amorphous 2:1:3 indium-gallium-zinc oxide, O atom (bonded to 2 In and 1 Ga at 1.84 to 2.17 Å), defect-free, melt-quenched sample 6 / DFT-r2SCAN (remark: such values missed their lab check; a learned potential made the glass) / ¹⁷O quadrupolar coupling constant C_Q 4.48 MHz / electric field gradient asymmetry parameter 0.44
amorphous indium gallium oxide with an atomic In:Ga ratio of 2:1, O atom (bonded to 4 In; 3.98 Å from the defect) at interstitial H (charge -1; as a hydroxyl; nearest metals In at 2.5 Å, In at 2.7 Å, In at 2.7 Å, In at 2.7 Å and In at 2.8 Å) / DFT-r2SCAN (remark: such values missed their lab check; a learned potential made the glass; metals trap two of the electrons, and in HSE06 such forms are almost never as stable as charge +1; includes a lasting rearrangement of the glass) / ¹⁷O quadrupolar coupling constant C_Q 2.13 MHz / electric field gradient asymmetry parameter 0.85
amorphous indium zinc oxide with an atomic In:Zn ratio of 5:1, O atom (bonded to 4 In; 3.00 Å from the defect) at interstitial H (charge -1; as H on metal; nearest metals In at 1.9 Å, In at 1.9 Å, In at 3.1 Å, In at 3.3 Å and Zn at 3.4 Å) / HSE06 on r²SCAN geometries (remark: such values missed their lab check; a learned potential made the glass; usually not the lowest form at this charge) / ¹⁷O quadrupolar coupling constant C_Q 1.86 MHz
amorphous 1:1:4 indium-gallium-zinc oxide, O atom (bonded to 3 Zn; 2.98 Å from the defect) at an O vacancy with one H 2.9 Å away (charge -1; as H on metal; the missing O was bonded to 4 Zn; the metals nearest to the vacant site are Zn at 1.1 Å, Zn at 1.6 Å, Zn at 2.2 Å, Zn at 3.2 Å and Zn at 3.3 Å) / DFT-r2SCAN (remark: such values missed their lab check; a learned potential made the glass; metals trap two of the electrons, and in HSE06 such forms are almost never as stable as charge +1; includes a lasting rearrangement of the glass) / ¹⁷O quadrupolar coupling constant C_Q 4.38 MHz / electric field gradient asymmetry parameter 0.72
amorphous gallium zinc oxide with an atomic Ga:Zn ratio of 1:1, O atom (bonded to 2 Ga and 1 Zn at 1.84 to 1.98 Å), defect-free, melt-quenched sample 7 / HSE06 on r²SCAN geometries (remark: such values missed their lab check; a learned potential made the glass) / ¹⁷O quadrupolar coupling constant C_Q 5.05 MHz
amorphous 5:1:6 indium-gallium-zinc oxide, O atom (bonded to 1 In, 1 Ga and 1 Zn; to 2 In, 1 Ga and 1 Zn without the defect; 3.28 Å from the defect) at an O vacancy with one H 3.3 Å away (charge -1; as H on metal; the missing O was bonded to 2 In and 2 Zn; the metals nearest to the vacant site are In at 1.6 Å, Zn at 1.8 Å, Zn at 2.0 Å, Zn at 2.3 Å and Zn at 3.6 Å) / HSE06 on r²SCAN geometries (remark: such values missed their lab check; a learned potential made the glass; it may ionize in a larger cell; metals trap two of the electrons, and in HSE06 such forms are almost never as stable as charge +1) / ¹⁷O quadrupolar coupling constant C_Q 4.34 MHz
amorphous gallium zinc oxide with an atomic Ga:Zn ratio of 2:1, O atom (bonded to 3 Ga and 1 Zn; to 2 Ga and 2 Zn without the defect; 2.16 Å from the defect) at an O vacancy (charge +2; the missing O was bonded to 2 Ga and 1 Zn; nearest metals Ga at 2.1 Å, Zn at 2.1 Å, Ga at 2.5 Å, Zn at 2.8 Å and Ga at 3.1 Å) / HSE06 on r²SCAN geometries (remark: such values missed their lab check; a learned potential made the glass; includes a lasting rearrangement of the glass) / ¹⁷O quadrupolar coupling constant C_Q 2.53 MHz
amorphous indium gallium oxide with an atomic In:Ga ratio of 1:5, O atom (bonded to 1 In and 2 Ga at 1.85 to 2.05 Å), defect-free, melt-quenched sample 8 / DFT-r2SCAN (remark: such values missed their lab check; a learned potential made the glass) / ¹⁷O quadrupolar coupling constant C_Q 5.03 MHz / electric field gradient asymmetry parameter 0.32
amorphous indium zinc oxide with an atomic In:Zn ratio of 1:2, O atom (bonded to 1 In and 3 Zn at 1.97 to 2.37 Å), defect-free, melt-quenched sample 3 / DFT-r2SCAN (remark: such values missed their lab check; a learned potential made the glass) / ¹⁷O quadrupolar coupling constant C_Q 2.53 MHz / electric field gradient asymmetry parameter 0.18
In2O3 in the amorphous phase, O atom (bonded to 3 In; 3.65 Å from the defect) at an O vacancy (charge +2; the missing O was bonded to 4 In; nearest metals In at 2.3 Å, In at 2.5 Å, In at 2.5 Å, In at 2.7 Å and In at 3.7 Å) / HSE06 on r²SCAN geometries (remark: such values missed their lab check; a learned potential made the glass) / ¹⁷O quadrupolar coupling constant C_Q 5.24 MHz
Ga2O3 in the amorphous phase, O atom (bonded to 3 Ga at 1.88 to 1.93 Å), defect-free, melt-quenched sample 5 / HSE06 on r²SCAN geometries (remark: such values missed their lab check; a learned potential made the glass) / ¹⁷O quadrupolar coupling constant C_Q 5.17 MHz
amorphous indium gallium oxide with an atomic In:Ga ratio of 1:2, O atom (bonded to 2 In and 2 Ga; 2.29 Å from the defect) at an O vacancy holding one H (charge -1; as H on metal; the missing O was bonded to 1 In and 3 Ga; nearest metals Ga at 1.7 Å, Ga at 1.9 Å, Ga at 2.2 Å, In at 2.5 Å and Ga at 3.4 Å) / HSE06 on r²SCAN geometries (remark: such values missed their lab check; a learned potential made the glass; it may ionize in a larger cell; metals trap two of the electrons, and in HSE06 such forms are almost never as stable as charge +1) / ¹⁷O quadrupolar coupling constant C_Q 2.48 MHz
amorphous In-Ga-Zn oxide (In:Ga:Zn = 3:2:1), O atom (bonded to 3 In and 1 Ga; 2.76 Å from the defect) at an O vacancy holding two H (charge 0; as two H on metals; the missing O was bonded to 1 In, 1 Ga and 1 Zn; nearest metals Ga at 1.8 Å, Zn at 1.9 Å, In at 2.2 Å, Ga at 3.2 Å and Ga at 3.5 Å) / HSE06 on r²SCAN geometries (remark: such values missed their lab check; a learned potential made the glass) / ¹⁷O quadrupolar coupling constant C_Q 2.07 MHz
amorphous 2:3:1 indium-gallium-zinc oxide, O atom (bonded to 2 Ga; to 1 In and 2 Ga without the defect; 1.41 Å from the defect) at interstitial H (charge -1; as a hydroxyl; nearest metals Ga at 2.4 Å, Ga at 2.5 Å, In at 2.6 Å, Ga at 2.8 Å and In at 3.2 Å) / HSE06 on r²SCAN geometries (remark: such values missed their lab check; a learned potential made the glass; the structure isn't a minimum in HSE06; metals trap two of the electrons, and in HSE06 such forms are almost never as stable as charge +1) / ¹⁷O quadrupolar coupling constant C_Q -4.30 MHz
amorphous indium gallium oxide with an atomic In:Ga ratio of 1:1, O atom (bonded to 1 In and 2 Ga; 3.22 Å from the defect) at an O vacancy with one H 2.1 Å away (charge -1; as H on metal; the missing O was bonded to 3 Ga; the metals nearest to the vacant site are Ga at 1.7 Å, In at 1.7 Å, Ga at 2.7 Å, Ga at 3.3 Å and Ga at 3.4 Å) / DFT-r2SCAN (remark: such values missed their lab check; a learned potential made the glass; metals trap two of the electrons, and in HSE06 such forms are almost never as stable as charge +1; includes a lasting rearrangement of the glass) / ¹⁷O quadrupolar coupling constant C_Q 5.70 MHz / electric field gradient asymmetry parameter 0.04
amorphous indium zinc oxide with an atomic In:Zn ratio of 2:1, O atom (bonded to 2 In and 2 Zn; 2.67 Å from the defect) at an O vacancy holding one H (charge +1; as H on metal; the missing O was bonded to 4 In; nearest metals In at 1.9 Å, In at 2.1 Å, In at 2.4 Å, In at 2.6 Å and In at 3.3 Å) / DFT-r2SCAN (remark: such values missed their lab check; a learned potential made the glass; the sign means little, as η is near 1) / ¹⁷O quadrupolar coupling constant C_Q 3.31 MHz / electric field gradient asymmetry parameter 0.91
amorphous indium zinc oxide with an atomic In:Zn ratio of 1:1, O atom (bonded to 1 In and 3 Zn; 3.87 Å from the defect) at interstitial H (charge +1; as a hydroxyl; nearest metals Zn at 2.3 Å, Zn at 2.3 Å, Zn at 2.6 Å, Zn at 2.9 Å and In at 3.0 Å) / HSE06 on r²SCAN geometries (remark: such values missed their lab check; a learned potential made the glass) / ¹⁷O quadrupolar coupling constant C_Q -2.68 MHz
amorphous In-Ga-Zn oxide (In:Ga:Zn = 3:1:1), O atom (neighbours Zn at 2.06 Å (which has 4 O), In at 2.14 Å (6 O), In at 2.20 Å (5 O), In at 2.22 Å (5 O); 2.68 Å from the defect) at an O vacancy (charge +2; the missing O was bonded to 2 In and 2 Zn; nearest metals Zn at 2.2 Å, In at 2.5 Å, Zn at 2.6 Å, In at 2.7 Å and Zn at 3.6 Å) / HSE06 on r²SCAN geometries (remark: such values missed their lab check; a learned potential made the glass; the sign means little, as η is near 1) / ¹⁷O quadrupolar coupling constant C_Q 1.43 MHz / electric field gradient asymmetry parameter 0.96
amorphous 1:3:6 indium-gallium-zinc oxide, O atom (bonded to 1 Ga and 3 Zn at 1.88 to 2.09 Å), defect-free, melt-quenched sample 5 / DFT-r2SCAN (remark: such values missed their lab check; a learned potential made the glass) / ¹⁷O quadrupolar coupling constant C_Q 2.86 MHz / electric field gradient asymmetry parameter 0.42
amorphous gallium zinc oxide with an atomic Ga:Zn ratio of 5:1, O atom (bonded to 3 Ga; 3.59 Å from the defect) at interstitial H (charge +1; as a hydroxyl; nearest metals Ga at 2.3 Å, Ga at 2.3 Å, Ga at 2.5 Å, Ga at 3.3 Å and Ga at 3.3 Å) / HSE06 on r²SCAN geometries (remark: such values missed their lab check; a learned potential made the glass) / ¹⁷O quadrupolar coupling constant C_Q 5.58 MHz
amorphous 4:1:1 indium-gallium-zinc oxide, O atom (bonded to 2 In and 1 Ga; 2.97 Å from the defect) at interstitial H (charge +1; as a hydroxyl; nearest metals In at 2.7 Å, Zn at 2.7 Å, Zn at 2.8 Å, In at 2.8 Å and In at 2.9 Å) / DFT-r2SCAN (remark: such values missed their lab check; a learned potential made the glass) / ¹⁷O quadrupolar coupling constant C_Q 4.91 MHz / electric field gradient asymmetry parameter 0.51
amorphous 1:1:2 indium-gallium-zinc oxide, O atom (bonded to 1 In, 2 Ga and 1 Zn; to 2 Ga and 1 Zn without the defect; 2.90 Å from the defect) at interstitial H (charge +1; as a hydroxyl; nearest metals Zn at 2.4 Å, Zn at 2.4 Å, Zn at 2.5 Å, In at 2.7 Å and Zn at 2.8 Å) / DFT-r2SCAN (remark: such values missed their lab check; a learned potential made the glass; includes a lasting rearrangement of the glass; the sign means little, as η is near 1) / ¹⁷O quadrupolar coupling constant C_Q -3.04 MHz / electric field gradient asymmetry parameter 0.93
amorphous 10:1:1 indium-gallium-zinc oxide, O atom (bonded to 3 In at 2.04 to 2.15 Å), defect-free, melt-quenched sample 7 / HSE06 on r²SCAN geometries (remark: such values missed their lab check; a learned potential made the glass) / ¹⁷O quadrupolar coupling constant C_Q 5.87 MHz
amorphous 2:1:1 indium-gallium-zinc oxide, O atom (bonded to 3 In and 1 Ga; 3.01 Å from the defect) at interstitial H (charge +1; as a hydroxyl; nearest metals In at 2.5 Å, In at 2.5 Å, Ga at 2.5 Å, Ga at 2.5 Å and In at 2.9 Å) / HSE06 on r²SCAN geometries (remark: such values missed their lab check; a learned potential made the glass) / ¹⁷O quadrupolar coupling constant C_Q -4.62 MHz
amorphous In-Ga-Zn oxide (In:Ga:Zn = 1:4:1), O atom (bonded to 1 In and 2 Ga at 1.85 to 2.12 Å), defect-free, quenched sample 3 / HSE06 on r²SCAN geometries (remark: such values missed their lab check; a learned potential made the glass) / ¹⁷O quadrupolar coupling constant C_Q 5.89 MHz
amorphous indium zinc oxide with an atomic In:Zn ratio of 1:3, O atom (bonded to 2 In and 2 Zn; 3.14 Å from the defect) at an O vacancy holding one H (charge -1; as H on metal; the missing O was bonded to 1 In and 3 Zn; nearest metals In at 1.5 Å, Zn at 1.8 Å, Zn at 1.9 Å, Zn at 2.2 Å and In at 3.3 Å) / HSE06 on r²SCAN geometries (remark: such values missed their lab check; a learned potential made the glass; it may ionize in a larger cell; metals trap two of the electrons, and in HSE06 such forms are almost never as stable as charge +1) / ¹⁷O quadrupolar coupling constant C_Q 1.84 MHz
amorphous 1:3:2 indium-gallium-zinc oxide, O atom (bonded to 1 Ga and 2 Zn; 2.31 Å from the defect) at an O vacancy with one H 2.6 Å away (charge -1; as H on metal; the missing O was bonded to 1 Ga and 3 Zn; the metals nearest to the vacant site are Ga at 1.5 Å, Zn at 1.7 Å, Zn at 1.8 Å, Zn at 3.0 Å and Ga at 3.3 Å) / HSE06 on r²SCAN geometries (remark: such values missed their lab check; a learned potential made the glass; metals trap two of the electrons, and in HSE06 such forms are almost never as stable as charge +1) / ¹⁷O quadrupolar coupling constant C_Q 4.86 MHz
amorphous gallium zinc oxide with an atomic Ga:Zn ratio of 1:2, O atom (bonded to 2 Ga and 2 Zn at 1.84 to 2.37 Å), defect-free, melt-quenched sample 5 / HSE06 on r²SCAN geometries (remark: such values missed their lab check; a learned potential made the glass) / ¹⁷O quadrupolar coupling constant C_Q 3.85 MHz